Calculated properties

amorphous oxide of Ga and Zn in the atomic ratio 1:1, Zn atom (bonded to 4 O; 3.97 Å from the defect) at an O vacancy holding two H (charge +2; as one H on metal and a hydroxyl; the missing O was bonded to 2 Ga and 1 Zn; nearest metals Zn at 1.7 Å, Ga at 1.8 Å, Ga at 3.0 Å, Ga at 3.1 Å and Ga at 3.6 Å) by r2SCAN meta-GGA (remark: such values missed their lab check; a learned potential made the glass; includes a lasting rearrangement of the glass) -> quadrupole coupling C_Q of ⁶⁷Zn 15.3 MHz, field-gradient asymmetry η 0.87
rutile TiO2 (No. 136), Y atom occupying a Ti lattice site, M_tot = 1 μ_B at q = 0, M_tot = 0 μ_B at q = -1 by HSE06 hybrid DFT (remark: depends on the cell's size; the host also self-traps holes; such energies were too low in their lab check) -> vertical photoionization energy (hole release from charge 0) 1.70 eV
solid Ti(C12H23P)2Cl4 (C12H23P has SMILES C1CCC(PC2CCCCC2)CC1), molecular crystal, space group P21/c, 2 formula units per primitive cell by PBE0-D4//rev-vdW-DF2 (remark: the same calculation in rev-vdW-DF2 missed its lab check on differences between like compounds) -> sublimation enthalpy at 298 K 171.0 kJ/mol
amorphous indium gallium zinc oxide with an atomic ratio of In:Ga:Zn = 5:1:6, O atom (bonded to 2 In and 2 Zn; 3.04 Å from the defect) at an O vacancy (charge +2; the missing O was bonded to 4 Zn; nearest metals Zn at 2.5 Å, Zn at 2.6 Å, Zn at 2.6 Å, Zn at 2.9 Å and Zn at 3.0 Å) by r2SCAN meta-GGA (remark: such values missed their lab check; a learned potential made the glass) -> quadrupole coupling C_Q of ¹⁷O -2.07 MHz, field-gradient asymmetry η 0.72
ordered Hf0.5Zr0.5O2 (No. 7), complex of a F atom occupying an O lattice site and a Ga atom occupying a Hf lattice site, polar orthorhombic phase, Hf and Zr in alternate (001) planes, charge +1, spin 1/2, on the O site with 2 Hf and 1 Zr at a mean 2.11 Å, about C1 symmetry, nucleus: O with 2 Hf at 2.01 to 2.21 Å and 1 Zr at 2.16 Å, 2.68 Å from the atom with the most spin by HSE06 hybrid DFT (remark: a lower, rearranged state exists) -> isotropic ¹⁷O hyperfine coupling a -7.78 MHz, axial ¹⁷O hyperfine coupling b (A∥ = a + 2b) -8.28 MHz, quadrupole coupling eQVzz/h of ¹⁷O 1.82 MHz, field-gradient asymmetry η 0.52, net spin on the atom (in its Voronoi cell) 0.045 electrons, net s spin on the atom (in its PAW sphere) 0.001 electrons
pristine (111) facet of Ni, ordered monolayer of the amine C6H7N (R-NH2 → RNH2*, R = phenyl), packing density 4.81 molecules/nm², 2 per supercell by rev-vdW-DF2 (remark: this kind of calculation missed its lab check) -> monolayer thickness (from the uncoated surface's top atom to the molecules', not counting H) 5.8 Å
low-density amorphous InGaZnO4 (5.24 g/cm³), O atom (bonded to 2 Ga and 1 Zn; 3.86 Å from the defect) at an O vacancy (charge 0; the missing O was bonded to 2 Ga and 1 Zn; nearest metals Ga at 1.3 Å, Ga at 1.5 Å, Zn at 3.1 Å, Ga at 3.9 Å and In at 3.9 Å) by HSE06 on r²SCAN geometries (remark: such values missed their lab check; a learned potential made the glass) -> quadrupole coupling C_Q of ¹⁷O 5.57 MHz
Ti5Si3 (No. 193), diffusion of interstitial S by PBEsol on rescaled r²SCAN geometries (remark: not checked against measurements; a lower path may have been missed) -> migration barrier for diffusion along [001] (without zero-point energy) 3.38 eV, migration barrier for diffusion along [001] (with zero-point energy from r2SCAN) 3.36 eV
bare (0001)-oriented β-Si3N4 surface, surface N atom (bonded to H and 2 Si; 0.3 Å below the adsorbate-free surface's top heavy atom) beside reacted HfCp(NMe2)3 (split into C11H22HfN3 (on N and Si) and H (on N)), at a coverage of 0.67/nm² by r²SCAN ΔSCF on r²SCAN+rVV10 geometries (remark: its lab check passed, but had no case like this; the surface is metastable, as it has a lower form; other products may be lower) -> core-level N 1s binding energy (from the vacuum level of the adsorbate-free surface, calibrated to one measured line) 404.43 eV, core-level N 1s binding-energy shift (relative to the substrate's own line) 1.80 eV, initial-state part of the N 1s shift (relative to the substrate's own line) 1.57 eV, final-state (screening) part of the N 1s shift (relative to the substrate's own line) 0.23 eV
Al–(Me-amd) bond cleavage in Al(Me-amd)(CH3)2* on Co(0001), giving Al(CH3)2* + Me-amd*, Me-amd: N,N'-dimethylacetamidinate by harmonic transition-state theory on RPBE//rev-vdW-DF2 (remark: the reactant is unbound in this method, so this means little) -> log10 of the forward rate constant in s⁻¹ (200 °C) 9.7, log10 of the forward rate constant in s⁻¹ (300 °C) 10.3, log10 of the forward rate constant in s⁻¹ (400 °C) 10.7
GaN, complex of an Al atom occupying a Ga lattice site and a Mg atom occupying a Ga lattice site, charge 0, spin 1/2, about C1 symmetry, nucleus: N with 3 Ga at 1.90 to 1.91 Å and 1 Mg at 2.05 Å, with the most spin by r²SCAN on HSE06 geometries (remark: may not be the lowest state of this charge; not fully relaxed; the cell is far too small for this state; in a test radical the isotropic part was over 25% off the all-electron value) -> isotropic ¹⁴N hyperfine coupling a 2.49 MHz, axial ¹⁴N hyperfine coupling b (A∥ = a + 2b) 2.40 MHz
initially bare Cu(111), then modified (added S: 1.5 per nm²), recoil ejection of CuS from the surface, kick along the outward normal to the group CuS as a whole with ligands that it shared with its neighbours, which has 9 Cu-Cu and 2 S-Cu bonds to the surface and whose Cu lies 1.60 Å below the highest atom, 0.66 nm² cell at 0 K by PBEsol on r²SCAN geometries (remark: the same calculation in r2SCAN missed its lab check on differences between elements' cohesive energies) -> frozen-atom removal energy (to take neutral CuS far away with every atom frozen) 6.58 eV
As-vacancy defect near the interface of pseudomorphically strained In0.5Al0.5As on In0.5Ga0.5As(001), In0.5Al0.5As side of interface 1, d = 2.2 Å, NN = 2 Al + 2 In by HSE06 hybrid DFT (remark: one site in one model; one charge is only metastable; this method missed its lab check) -> transition level above valence band of In0.5Ga0.5As (+1/0) 0.83 eV, transition level below conduction band of In0.5Ga0.5As (+1/0) -0.32 eV, transition level above valence band of In0.5Al0.5As (+1/0) 1.05 eV, transition level below conduction band of In0.5Al0.5As (+1/0) 0.28 eV, transition level above valence band of In0.5Ga0.5As (+1/-1) 0.74 eV, transition level below conduction band of In0.5Ga0.5As (+1/-1) -0.23 eV
4L GaSe (AbbA BccB CaaC BccB stacking), anion positions in capital letters, lowest atomic plane first by DFT-LDA (remark: not checked against measurements) -> valence band maximum relative to the vacuum above -5.317 eV, conduction band minimum relative to the vacuum above -4.134 eV
rutile TiO2 supercell (16 formula units) with 1 S substituting for O, stress-free, space group Fmm2, the ideal rutile cell's axes a ≤ b by DFT-LDA (remark: not checked against measurements; the rutile cell can't hold a distortion that may lower it; the cell is polar, so this may be a frozen ferroelectric's response; undoped rutile TiO2 comes out much too soft; includes local shifts around the defects) -> ionic polarization from formal charges 2.7 μC/cm²
zincblende Si0.5Ge0.5, complex of F in an interstitial position and O in an interstitial position, an ordered alloy, charge 0, spin 1/2, about Cs symmetry, nucleus: Ge with 4 Si at 2.40 Å, 3.83 Å from the atom with the most spin by DD-PBE0 on HSE06 geometries (remark: this charge is never the stable one; sensitive to the k-mesh) -> net spin on the atom (in its Voronoi cell) 0.043 electrons
amorphous WO3, reaction W-O + HBr → W-Br + H-O of one molecule with one W-O bond, at one 1.7 Å bond picked for a low transition state, with the attacked W bonded to 5 O, and the leaving O to 1 W by rev-vdW-DF2 on r²SCAN+rVV10 geometries (remark: the same calculation in r2SCAN+rVV10 missed its lab check on reaction energies; a learned potential made the glass; other bonds change too; its cells are open ones, with large voids; the search is unsure in glasses with a metal; the attacked bond doesn't fully break) -> reaction energy (from the free gas and the empty glass, negative if favourable) -1.05 eV
amorphous indium gallium zinc oxide with an atomic ratio of In:Ga:Zn = 1:4:1, O atom (bonded to 3 Ga; 3.48 Å from the defect) at an O vacancy holding two H (charge +2; as one H on metal and a hydroxyl; the missing O was bonded to 2 Ga and 1 Zn; nearest metals Ga at 1.9 Å, Ga at 2.2 Å, Zn at 2.6 Å, Ga at 3.0 Å and Ga at 3.6 Å) by r2SCAN meta-GGA (remark: not checked against measurements; a learned potential made the glass; without the cell's charged background, about 0.2 eV higher per unit of positive charge; with the core hole its sign may differ) -> initial-state O 1s binding-energy shift (relative to its element's mean in the defect-free film) 0.70 eV, initial-state O 1s binding-energy shift (relative to the same atom without the defect) 0.10 eV
polar orthorhombic (Pca21) ZrO2 with Ce on 12.5% of the cation sites, (001) film at 0% biaxial strain, one quasi-random Zr28Ce4O64 cell, lowest unconstrained path found for polarization reversal in 32 formula units by DFT (PBEsol) (remark: not checked against measurements) -> switching barrier 20.7 meV per formula unit
cubic perovskite TiSrO3, vanadium atom occupying a Sr lattice site by r²SCAN with HSE06 band edges (remark: less sure for a partly filled d or f shell; the host's gap is unsure; this method missed its lab check) -> transition level above valence band (+1/0) 2.83 eV, transition level below conduction band (+1/0) 0.50 eV
gas-phase ion-pair formation e⁻ + Nb(O)HEt2 → NbHEt2⁺ + O⁻ + e⁻ by CCSD(T)//ωB97X-D3(BJ) (remark: not checked against measurements; some of this molecule's thresholds have a large triples correction) -> thermochemical threshold energy at 0 K 12.86 eV
reaction Rh(acac)(cod)* → Rh(cyclo[CCH2CH2CHCHCH2CH2CH])(acac)* + H* on Rh(211) precovered with 1.1 acac per nm², 1.78 nm² cell, acac: acetylacetonate, cod: 1,5-cyclooctadiene by RPBE//rev-vdW-DF2 -> energy of the transition state relative to the gas-phase reactant 0.65 eV
monoclinic HfO2 (P21/c), vanadium (V, which isn't a vacancy) on Hf's site, charge +2, spin 1/2, about C1 symmetry, nucleus: O with 3 Hf at 2.14 to 2.20 Å and 1 O at 2.44 Å, with the most spin by r²SCAN on HSE06 geometries (remark: a lower, rearranged state exists; in a test radical the isotropic part was over 25% off the all-electron value) -> isotropic ¹⁷O hyperfine coupling a -86.6 MHz, axial ¹⁷O hyperfine coupling b (A∥ = a + 2b) -106 MHz
4H-SiC, complex of a Mg atom occupying a Si lattice site and a native C interstitial, 4H polytype, charge -2, on the Si site with 4 C at 1.88 to 1.89 Å and the C site with 4 Si at 1.88 to 1.90 Å, atom: Mg with 5 C at 2.06 to 2.18 Å, part of the defect by r²SCAN ΔSCF (remark: such values missed their lab check, which had only other elements; the frozen core may make Mg's shifts 10 to 20% too large) -> core-level Mg 2p binding-energy shift (relative to Mg on Si's site at charge -2) 0.48 eV, initial-state part of the Mg 2p shift (relative to Mg on Si's site at charge -2) 0.48 eV, final-state (screening) part of the Mg 2p shift (relative to Mg on Si's site at charge -2) 0.00 eV